formula  symmetry  functional  remark  result
HoHfGe  P4/nmm  r²SCAN  4f levels left out  computed band gap 0.00 eV
Ga₂O₄Zn  R3̄  r²SCAN  -  formation energy from the elements -1.96 eV/atom